Ge5C (P21), +3% uniaxial strain along [010] / PET-MAD-S 1.6 (machine-learned potential) (remark: without LO-TO splitting) / top optical phonon 543 cm-1